Calculated properties

Q: What does r2SCAN give for orthorhombic CoMnO2 (Pmn2_1)?
A: The formation energy from the elements is -1.46 eV atom⁻¹.

Task: estimate the r2SCAN+rVV10 result for triclinic BiPtS3 (P-1).
Answer: formation energy from the elements -0.37 eV atom⁻¹